Calculated properties

DFT (PBE) run on Ag2CdO4 (I41/amd), neutral H interstitial, 28-atom cell finished: max. displacement of host atoms = 0.377 Å
DFT (PBEsol) run on GeSi3C3Sn (P3m1), neutral H interstitial, 32-atom cell finished: max. displacement of host atoms = 0.240 Å
DFT (PBEsol) run on cubic dititanium carbide, neutral carbon interstitial (C_i), 24-atom cell finished: max. displacement of host atoms = 0.060 Å
DFT (PBE) run on InGaO3 (P63/mmc), neutral F interstitial, 30-atom cell finished: max. displacement of host atoms = 1.649 Å
DFT (r2SCAN) run on barium phosphide Ba3P4 (Cc), neutral barium interstitial (Ba_i), 28-atom cell finished: max. displacement of host atoms = 1.947 Å
DFT (PBEsol) run on SiCO4 (P2), neutral vacant oxygen site (VO) (site 3 of 6), 36-atom cell finished: max. displacement of host atoms = 0.363 Å
DFT (PBEsol) run on PbZr3O4F6 (Fm-3m), neutral oxygen interstitial (O_i), 28-atom cell finished: max. displacement of host atoms = 0.162 Å
DFT (PBE) run on tungsten, neutral oxygen at an interstitial site (O_i), 32-atom cell finished: max. displacement of host atoms = 0.189 Å
DFT (PBEsol) run on δ′-Ti2N (I41/amd), neutral O interstitial, 30-atom cell finished: max. displacement of host atoms = 0.057 Å
DFT (PBE) run on CuPt-ordered GaP0.5As0.5, neutral gallium interstitial (Ga_i), 28-atom cell finished: max. displacement of host atoms = 0.201 Å
DFT (PBE) run on HfZr3O8 (I-42m), neutral Zr interstitial, 24-atom cell finished: max. displacement of host atoms = 0.260 Å
DFT (PBEsol) run on ferroelectric LiTaO3 (R3c), neutral H interstitial, 40-atom cell finished: max. displacement of host atoms = 1.079 Å
DFT (r2SCAN) run on ordered Ge2.5Si0.5N4 (I-4), neutral oxygen at an interstitial site (O_i), 28-atom cell finished: max. displacement of host atoms = 0.594 Å
DFT (PBEsol) run on cadmium zirconium nitride CdZrN2 (R-3m), neutral copper at an interstitial site (Cu_i), 28-atom cell finished: max. displacement of host atoms = 0.480 Å
DFT (PBE) run on Zr2CN (P4/mmm), neutral N interstitial, 32-atom cell finished: max. displacement of host atoms = 0.213 Å
PBE+D3(BJ) run on In3Te4 (R-3m), neutral Te interstitial, 28-atom cell finished: max. displacement of host atoms = 0.629 Å
DFT (LDA) run on WO3 (P4/nmm), neutral H interstitial, under -0.8% of biaxial strain in the (001) plane, 32-atom cell finished: max. displacement of host atoms = 0.004 Å
DFT (PBE) run on gamma-TiCu (P4/nmm), neutral titanium antisite on the copper site (TiCu), 32-atom cell finished: max. displacement of host atoms = 0.105 Å
DFT (PBE) run on ordered Hf0.75Zr0.25O2 (Pmm2), neutral vacant oxygen site (VO) (site 4 of 6), 24-atom cell finished: max. displacement of host atoms = 0.139 Å
DFT (PBEsol) run on K (Fm-3m), neutral H interstitial, 27-atom cell finished: max. displacement of host atoms = 0.280 Å
DFT (PBE) run on lanthanum scandium hydride LaScH4 (R-3m), neutral vacant hydrogen site (VH) (4-fold site), 24-atom cell finished: max. displacement of host atoms = 0.055 Å
DFT (PBEsol) run on gallium aluminum oxide GaAlO3 (R3), neutral oxygen interstitial (O_i), 40-atom cell finished: max. displacement of host atoms = 1.133 Å
DFT (r2SCAN) run on lead germanide PbGe7 (Pmm2), neutral lithium at an interstitial site (Li_i), 32-atom cell finished: max. displacement of host atoms = 0.095 Å
DFT (r2SCAN) run on ordered Ta0.5Nb0.5P (Imm2), neutral phosphorus interstitial (P_i), 32-atom cell finished: max. displacement of host atoms = 0.274 Å
DFT (PBEsol) run on silver copper oxide AgCu7O4 (P2/m), neutral silver interstitial (Ag_i), 24-atom cell finished: max. displacement of host atoms = 1.229 Å
rev-vdW-DF2 run on ordered MoS0.5Se1.5 (P3m1), neutral sulfur interstitial (S_i), 24-atom cell finished: max. displacement of host atoms = 1.486 Å
DFT (PBEsol) run on tantalum niobium nitride TaNbN (P3m1), neutral hydrogen at an interstitial site (H_i), 27-atom cell finished: max. displacement of host atoms = 0.038 Å
DFT (PBEsol) run on Zn3InAlO6 (R3m), neutral O interstitial, 33-atom cell finished: max. displacement of host atoms = 0.752 Å
DFT (PBEsol) run on intermetallic Al2Cu (P-3m1), neutral oxygen at an interstitial site (O_i), 27-atom cell finished: max. displacement of host atoms = 0.460 Å
PBE+D3(BJ) run on WNbS2Se2 (P3m1), neutral lithium at an interstitial site (Li_i), 24-atom cell finished: max. displacement of host atoms = 0.085 Å
DFT (PBEsol) run on ordered SnSe0.5Te0.5 (R-3m), neutral tin interstitial (Sn_i), 28-atom cell finished: max. displacement of host atoms = 0.919 Å
DFT (r2SCAN) run on C15 TaV2, neutral nitrogen at an interstitial site (N_i), 24-atom cell finished: max. displacement of host atoms = 0.488 Å